crystal  case  method  remark  number of conduction electrons per impurity atom
InN (P63mc) with O on 2.78% of the N sites (8.9×10²⁰ cm⁻³)  periodic array of neutral dopants, at the undoped r2SCAN lattice, no spin-orbit coupling  TASK on r2SCAN geometries  not checked against measurements  1
α-phase Ga2O3 (space group R-3c) with 6.25% of the Ga atoms replaced by Ta (2.6×10²¹ cm⁻³)  periodic dopants in charge state q = 0, undoped lattice parameters from r2SCAN, w/o SOC  LAK on r2SCAN geometries  not checked against measurements; one dopant per cell can't show mixed charge states; dopant states pin the Fermi level, so the carrier count is an estimate  0.20
yttrium-doped cubic SrTiO3 (space group Pm-3m), 6.25% Sr-site substitution, 1.0×10²¹ cm⁻³  periodic dopants in charge state q = 0, undoped lattice parameters from r2SCAN, w/o SOC  LAK on r2SCAN geometries  not checked against measurements; forms that distort the whole host were lower  1